First-principles data

TaIrAl (P-62m, No. 189), Al_Ta⁰, periodic cell with 27 atoms; HSE06; density of states N(E) averaged over approximately EF ± 0.4 eV 0.306 states/eV per atom